Task: estimate the optB88-vdW//rev-vdW-DF2 result for MoHF$_4$* + H* -> MoF$_4$* + H$_2$* on Mo (110) (remark: this method puts whole depositions too far uphill).
Answer: reaction energy for separately adsorbed reactants and products 0.44 eV